Simulation summary

Within r²SCAN, CdAlSbTe in R3m is found to have a volume of 32.0 Å³/atom.

Within BLYP, KLi₂As in R3m is found to have a formation energy of -0.73 eV/atom.

Within HSE, FeBe3 in P4/mmm (-1.6% uniaxial strain along [110]) (remark: not the ground state; doubtful: it relaxed to a cell whose proportions differ from the given one's by over 8%) is found to have a theoretical band gap of 0.00 eV.

Sr₂SnS₃ in C2/c was studied in optB86b-vdW (remark: doubtful: it includes the strain energy of another functional's geometry), where its formation energy equals -1.76 eV/atom.

Ni2TaPO7 in Cm was studied in HSE (remark: not the ground state), where its net magnetic moment equals 0.36 μB/atom.

YInGa₂N₄ in I-4 (-1.2% biaxial strain in the (001) plane) was studied in DD-RSH-CAM, where its theoretical band gap equals 2.81 eV.

Li₃LaAs₂ in P-3m1 (on the lattice of Li3LaSb2) was studied in DFT-LDA, where its theoretical smallest direct gap equals 0.995 eV.

RhSbO₄ in Cmmm was studied in PET-OMat-S (machine-learned potential), where its volume equals 11.5 Å³/atom.

Co₂As₂O₇ in C2/m (at 15 GPa) was studied in LDA+U, where its net magnetic moment equals 0.55 μB/atom.

Sn₃Ge₇ in R3m was studied in GFN1-xTB (tight binding), where its volume equals 26.8 Å³/atom.

Within SevenNet-0 (machine-learned potential), Hg2SnSiBi4 in I-4 (remark: without LO-TO splitting) is found to have a highest zone-center phonon frequency of 223 cm-1.

RbLi2Sb in R3m was studied in PET-OMat-S (machine-learned potential), where its elastic constant C11 equals 48.76 GPa, its elastic constant C12 equals 8.32 GPa, its elastic constant C13 equals 1.09 GPa, its elastic constant C33 equals 30.20 GPa and its elastic constant C44 equals 0.31 GPa.